Calculations on AuCuO4 (Amm2) with vdW-DF-C09 yield a volume of 10.5 Å³/atom.
Calculations on Ga$_2$Al$_4$SbAs$_5$ (P3m1, No. 156) with DFT-PBE yield a formation energy of -0.38 eV/atom.
With rSCAN, we obtain for WMo$_2$N$_3$ (P$\bar{6}$m2, No. 187) a density of states within about 0.4 eV of the Fermi level of 0.450 states/eV per atom.
With DFT (LDA), we obtain for Be$_2$YNbSi$_2$ (P$\bar{3}$m1, No. 164) (+2% equibiaxial strain in (0001)) a calculated band gap of 0.00 eV.